Calculated properties

1. monoclinic hafnium oxide, N substitutional on O (NO), charge +2, at a 3-fold site of O, C1 symmetry, local vibrational mode: the only one, mainly a stretch of O-N: PBEsol at r²SCAN's lattice (remark: its lab check passed, but had no case like this) ν_harm 983 1/cm
2. silicon, complex of N in an interstitial position and C in an interstitial position (N_i–C_i), charge 0, Cs symmetry, local vibrational mode: the highest of 6, shared by the defect's N and C: r2SCAN ν_harm 1103 1/cm, harmonic vibrational frequency (64-site supercell, single k-point) 1111 1/cm, harmonic LVM frequency (defect nitrogen as ¹⁵N instead of ¹⁴N) 1096 1/cm, harmonic vibrational wavenumber after ¹²C → ¹³C isotopic substitution of the defect's C 1077 1/cm, harmonic frequency with one ²⁸Si atom 1.79 Å from the defect's C replaced by ³⁰Si 1101 1/cm
3. alpha-cristobalite SiO2 (101) surface carrying 4.9 × 10¹⁴ NH2/cm², band of the N-H stretch of NH2 bonded to Hf and Si (the lower in wavenumber of 2 such; one mode per cell) at the reacting site after the step N-H* + HfCl4 → N-HfCl3* + HCl, 1.6 nm² surface cell: PBEsol (remark: such values missed their lab check in r2SCAN+rVV10; one of several forms of this termination; the product may have lower forms) ν̃_harm 3263 1/cm
4. IGZO (P2/m), complex of the Zn vacancy and a Si substitutional on Ga (VZn–SiGa), Ga and Zn ordered in rows, charge -1, C1 symmetry, local vibrational mode: the 2nd highest of 4, mainly a stretch of O-Si: PBEsol at r²SCAN's lattice (remark: its lab check passed, but had no case like this) ν_harm 839 1/cm
5. beta-Ga2O3 (C2/m), C on O's site next to Zn on Ga's site, charge +3, at a 4-fold site of Ga and a 3-fold site of O, C1 symmetry, local vibrational mode: the 3rd highest of 3, mostly of atoms other than the defect's C: r2SCAN (remark: its lab check passed, but had no case like this) ν_harm 1067 1/cm
6. β-Si3N4(0001) with 6.0 NH2/nm² and 6.0 NH/nm², band of the symmetric N-H stretch of NH2 bonded to Si (one mode per cell) at the reacting site after the step Mo(CO)6 → Mo(CO)5* + CO, 1.5 nm² surface cell: r²SCAN+rVV10 (remark: such values missed their lab check in r2SCAN+rVV10; the product may have lower forms) ν̃_harm 3496 1/cm, band position with Morse anharmonic correction 3338 1/cm, harmonic frequency with H replaced by D 2529 1/cm
7. bare Ru(0001), band of the N-H stretch of NH bonded to C and Ru (one mode per cell) at the reacting site after the step aniline → NHPh* + H* (aniline dissociates at a bond to H), 1.0 nm² cell: rev-vdW-DF2 (remark: such values missed their lab check in r2SCAN+rVV10; the product may have lower forms) ν̃_harm 3293 1/cm
8. otherwise H-passivated (11-20) surface of 4H-SiC, band of the bend of SiH bonded to three C (mixed with the motion of the slab's own bonds; skeletal bend at C bonded to four Si; the 2nd highest in wavenumber of 3 such; 8 modes per cell) at the reacting site after the step SiH4(g) → SiH3* + H* (at two bonded surface atoms (bare Si and bare C)), 1.1 nm² surface cell: PBEsol (remark: the product may have lower forms; less sure, as it couples to atoms that were held) intensity-weighted mean harmonic frequency 772 1/cm
9. gallium arsenide, complex of H in an interstitial position and a Si substitutional on Ga (H_i–Si_Ga), charge 0, C3v symmetry, local vibrational mode: the highest of 3, mainly a stretch of Si-H: r2SCAN ν_harm 1908 1/cm, harmonic vibrational frequency (64-site supercell, single k-point) 1927 1/cm, harmonic wavenumber with deuterium substituted for the hydrogen atom of the defect 1369 1/cm, harmonic LVM frequency ω with ³⁰Si instead of ²⁸Si as the defect Si atom 1907 1/cm
10. NH2/H-terminated AlN(10-10) (one NH2 on each surface Al, one H on each surface N), band of the Al-N stretch of NH2 bonded to Al (mixed with the motion of the slab's own bonds; one mode per cell) at the reacting site after the step N-H* + Hf(NMe2)4 → N-Hf(NMe2)3* + HNMe2, 0.9 nm² surface cell: r²SCAN+rVV10 (remark: noisy force constants; the product may have lower forms) ν̃_harm 723 1/cm, harmonic frequency with H replaced by D 707 1/cm
11. gaseous RuClBr2, name: dibromochlororuthenium: ωB97X-D3(BJ) harmonic wavenumber of normal mode 1 of 6 in order of increasing frequency 64 1/cm, harmonic wavenumber of normal mode 2 of 6 in order of increasing frequency 69 1/cm, harmonic wavenumber of normal mode 3 of 6 in order of increasing frequency 91 1/cm, harmonic wavenumber of normal mode 4 of 6 in order of increasing frequency 280 1/cm, harmonic wavenumber of normal mode 5 of 6 in order of increasing frequency 320 1/cm, harmonic wavenumber of normal mode 6 of 6 in order of increasing frequency 424 1/cm
12. wurtzite GaN (P63mc), interstitial N, charge +2, C1 but nearly Cs symmetry, local vibrational mode: the 2nd highest of 3, mostly of atoms other than the defect's N, in a phonon gap: RPBE at r²SCAN's lattice (remark: its lab check passed, but had no case like this) ν_harm 483 1/cm
13. clean Co(0001), band of the symmetric C-H stretch of CH3 bonded to C (one mode per cell) at the reacting site after the step EtSH → SEt* + H* (EtSH dissociates at a bond to H), 0.8 nm² surface cell: r²SCAN+rVV10 (remark: such values missed their lab check in r2SCAN+rVV10; the product may have lower forms) ν̃_harm 2999 1/cm, band position with Morse anharmonic correction 2865 1/cm, harmonic frequency with H replaced by D 2155 1/cm
14. hydroxylated α-Al2O3(0001), with 15.3 bridging OH per nm², band of the bend of OH bonded to two Al (mixed with the rock of CH3 bonded to Si; the 3rd highest in wavenumber of 3 such; 2 modes per cell) at the reacting site after the step O-H* + SiMe3Cl → O-SiMe3* + HCl, 1.4 nm² cell: HSE06-D3(BJ) (remark: such values missed their lab check in r2SCAN+rVV10; the product may have lower forms) intensity-weighted mean harmonic frequency 803 1/cm